r2SCAN meta-GGA gives BaV$_{3}$Au in C2/m, no. 12 a ΔE$_{f}$ of -0.23 eV per atom.

r2SCAN meta-GGA gives Zr$_{2}$CrGe$_{2}$ in P4/mbm, no. 127 a ΔE$_{f}$ of -0.62 eV per atom.

r2SCAN meta-GGA predicts that HfCu$_{2}$ in I4/mmm, no. 139 (non-spin-polarized) has a ΔE$_{f}$ of -0.12 eV per atom.

r²SCAN+rVV10 predicts that As$_{2}$Te$_{3}$ in R3c, no. 161 has a ΔE$_{f}$ of 0.06 eV per atom. In experiments on As2Te3 (C2/m), the formation enthalpy is -37.656 kJ/mol (298.15 K).

r2SCAN meta-GGA gives LaInGa$_{2}$O$_{6}$ in Ibca, no. 73 a ΔE$_{f}$ of -2.44 eV per atom.

r²SCAN+rVV10 gives Hg$_{2}$Cd$_{3}$Se$_{5}$ in P3$_{1}$21, no. 152 a ΔE$_{f}$ of -0.50 eV per atom.

r2SCAN meta-GGA gives MnRu$_{2}$Se$_{5}$ in Cmc2$_{1}$, no. 36 a ΔE$_{f}$ of -0.57 eV per atom.

r2SCAN meta-GGA gives In$_{2}$N in I$\bar{4}$2d, no. 122 a ΔE$_{f}$ of 0.20 eV per atom.

r2SCAN meta-GGA gives Nb$_{12}$CrAl$_{5}$C$_{6}$ in P$\bar{6}$2m, no. 189 a ΔE$_{f}$ of -0.52 eV per atom.

r2SCAN meta-GGA predicts that Mg$_{2}$Cr$_{5}$C$_{3}$ in R$\bar{3}$m, no. 166 has a ΔE$_{f}$ of 0.08 eV per atom.

r²SCAN+rVV10 gives CsAlSn$_{4}$S$_{10}$ in P$\bar{1}$, no. 2 a ΔE$_{f}$ of -0.77 eV per atom.

r²SCAN+U predicts that NiFeHTeO$_{6}$ in P2$_{1}$, no. 4 has a ΔE$_{f}$ of -1.33 eV per atom.

r2SCAN meta-GGA predicts that CuGe3 in Cmmm has a ΔE$_{f}$ of 0.07 eV per atom.

r²SCAN+U predicts that Fe$_{23}$O$_{33}$ in C2/m, no. 12 has a ΔE$_{f}$ of -1.64 eV per atom.

r²SCAN+U+rVV10 gives perovskite CuSeO$_{3}$ in Pnma, no. 62 a ΔE$_{f}$ of -0.87 eV per atom. Experiment gives CuSeO3 (phase not stated) a formation enthalpy of -386.9 kJ/mol (single crystal, 298.15 K, solution calorimetry).

r2SCAN meta-GGA predicts that BaZrNbSe5 in P1 has a ΔE$_{f}$ of -1.55 eV per atom.

r2SCAN meta-GGA predicts that LaFe$_{2}$Ga$_{6}$ in P4/mmm, no. 123 has a ΔE$_{f}$ of -0.24 eV per atom.

r²SCANh gives PdTiO$_{4}$ in Cmmm, no. 65 a ΔE$_{f}$ of -1.86 eV per atom.

r²SCAN+rVV10 gives MnGeS$_{3}$ in P2$_{1}$/m, no. 11 a ΔE$_{f}$ of -0.60 eV per atom.

r²SCAN+U predicts that MnO in Pca2$_{1}$, no. 29 has a ΔE$_{f}$ of -1.95 eV per atom. Measurements on MnO (cubic, Fm-3m) find a formation enthalpy of -385.1 kJ/mol (298 K).

r²SCAN+rVV10 gives Al$_{3}$CO$_{2}$ in P3, no. 143 a ΔE$_{f}$ of -1.85 eV per atom.

r²SCAN+rVV10 gives Nb$_{4}$P$_{3}$N in P$\bar{3}$1m, no. 162 a ΔE$_{f}$ of -1.09 eV per atom.

r²SCAN+rVV10 predicts that NbPTe3Se in P4/nmm has a ΔE$_{f}$ of -0.24 eV per atom.

r2SCAN meta-GGA gives CaNiAu$_{5}$As$_{3}$ in I4mm, no. 107 a ΔE$_{f}$ of -0.20 eV per atom.